DFT results

According to DFT-r2SCAN, the (110) Zr₄CN surface in Imma (outermost layer Zr₄CN, subsurface Zr₄CN) has a work function Φ of 3.49 eV.
At the DD-RSH-CAM level, a missing P atom (V(P)) in Sr₃Ga₂P₄ in C2/c (8f lattice site located at 0.16, 0.08, 0.58) (remark: further charges may be stable) shows a triple donor level (+3/+2) above E_v of 0.20 eV, a triple donor level (+3/+2) below E_c of 1.74 eV, a double donor level (+2/+1) above E_v of 0.28 eV, a double donor level (+2/+1) below E_c of 1.67 eV, a donor level (+1/0) above E_v of 1.07 eV and a donor level (+1/0) below E_c of 0.87 eV.
According to DFT-r2SCAN, the (001) surface of YNiGaGe2 in Cmmm (ending in YGe over NiGaGe and, on the other side, ending in NiGaGe over YGe) has a mean specific surface energy of 1.49 J/m^2 and a mean direction-averaged surface stress (tensile positive) of 1.1 N/m.
According to r2SCAN+rVV10 with HSE06 band edges, interstitial S in BaTb2S4 in Pnma (in the growth that favours it most) (remark: further charges may be stable) has an E_form (E_F at midgap) of 0.93 eV.
According to PBE0, As on Si's site next to As on Si's site in alpha-quartz SiO2 in P3221 (remark: the host may rearrange around As_Si–As_Si(0); the host may rearrange around As_Si–As_Si(-2)) has a transition level (0/-2) above E_v of 5.52 eV.
According to DFT-r2SCAN, the (110) PtVO₄ surface in I4₁md (outermost layer 2 O, subsurface PtV) has a surface energy σ of 1.04 J/m^2.
At the r2SCAN+rVV10 level, the (100) surface of Ba2SnS4 in Ama2 (ending in half a plane of Ba over S) shows an E − E_VBM of occupied surface states of 0.22 eV and a directionally averaged tensile surface stress of 0.1 N/m.
At the DFT-HSE06 level, substitutional C on the N site neighboring substitutional Li on the Ga site (C(N)–Li(Ga)) in alpha-GaN (remark: C_N–Li_Ga(+5) can rearrange into a lower defect; C_N–Li_Ga(+5) may not be converged; C_N–Li_Ga can rearrange into a lower defect) shows a metastable transition level (+5/+4) above E_v of 0.18 eV and a metastable transition level (+5/+4) below E_c of 3.02 eV.
At the HSE06 on a learned potential's paths level, O vacancy (V(O)) diffusion in beta-Bi₂O₃ (ion charge: -2, path: the easiest) shows a migration barrier of 0.71 eV.
According to r2SCAN with HSE06 band edges, substitutional Eu on the Ba site (Eu(Ba)) in ordered BaZr₀.₅Ti₀.₅O₃ in Fm3̄m has a donor level (+1/0) above E_v of 2.06 eV and a donor level (+1/0) below E_c of 1.81 eV.
At the DFT-r2SCAN level, the N_Sr–Sr_N double antisite in SrN₂ in I4/mmm (charge: 0) (remark: ends as another defect, in which an exchanged atom lies far from the site that it was given) shows a site-exchange energy for two neighboring atoms of 7.30 eV.
At the DFT-r2SCAN level, Ru migration by the vacancy mechanism in TaC in Fm-3m (rock-salt, on Ta's site, paired with a vacancy of Ta) (remark: The lowest form has the vacancy as far from the guest as the definition allows, so they may repel, and be kept together only by the definition) shows a migration barrier for 3D percolation of 4.72 eV and an energy at the top of the highest solute-atom jump of 3.19 eV.